Simulation summary

Calculations on one Sr atom on free-standing monolayer 1H-NbS2 with one S vacancy in the upper face with rev-vdW-DF2 (remark: the same calculation in r2SCAN+rVV10 missed its lab check) yield a relative energy of the permeation transition state (reference: isolated atom) of 0.53 eV, a transition-state energy for passing through the sheet, relative to bulk Sr of 2.11 eV and an energy relative to an adatom on the pristine sheet at the transition state for passing through of 5.64 eV.

With r2SCAN+rVV10, we obtain for single Mo atom on S-deficient freestanding monolayer 1T-SnS<sub>2</sub>, one S atom removed from the top surface (remark: this method missed its lab check; may not be converged) a relative energy of the permeation transition state (reference: isolated atom) of -3.55 eV, a transition-state energy for passing through the sheet, relative to bulk Mo of 2.44 eV and an energy relative to an adatom on the pristine sheet at the transition state for passing through of 0.20 eV.

Calculations on a single C atom on free-standing monolayer 1H-WSe<sub>2</sub> with two Se vacancies, one per face, as close together as possible with rev-vdW-DF2 on r2SCAN+rVV10 geometries (remark: r2SCAN+rVV10 missed the one such barrier measured; bonds of the sheet break open; partly strain, at r2SCAN+rVV10's lattice constant) yield a transition-state energy E<sub>TS</sub> for penetration (isolated-atom reference) of -7.83 eV.

With RPBE-D3(0) on r2SCAN+rVV10 geometries, we obtain for one N atom on free-standing monolayer h-BN with a four-atom hole (one N and its three neighbours) whose 6 rim atoms are replaced by O (remark: r2SCAN+rVV10 missed the one such barrier measured; changing places with one of the sheet's atoms may be far easier; partly strain, at r2SCAN+rVV10's lattice constant) a transition-state energy E<sub>TS</sub> for penetration (isolated-atom reference) of 0.62 eV, a relative energy at the transition state for passing through the sheet (reference ½ N<sub>2</sub>) of 5.65 eV and an energy relative to an adatom on the pristine sheet, at the transition state for passing through of 1.03 eV.

With RPBE-D3(0) on r2SCAN+rVV10 geometries, we obtain for one F guest atom on suspended monolayer graphene with a V<sub>2</sub> vacancy in which the 4 rim carbons are replaced by O (remark: r2SCAN+rVV10 missed the one such barrier measured; partly strain, at r2SCAN+rVV10's lattice constant) a transition-state energy E<sub>TS</sub> for penetration (isolated-atom reference) of 1.37 eV, a relative energy at the transition state for passing through the sheet (reference ½ F<sub>2</sub>) of 2.35 eV and an energy relative to an adatom on the pristine sheet, at the transition state for passing through of 2.91 eV.

Calculations on GaSe monolayer, free-standing, with one top-side Se point vacancy and one Zr atom with HSE06+rVV10 on r2SCAN+rVV10 geometries (remark: the same calculation in r2SCAN+rVV10 missed its lab check) yield a relative energy of the permeation transition state (reference: isolated atom) of -2.85 eV and an energy relative to an adatom on the pristine sheet at the transition state for passing through of 1.93 eV.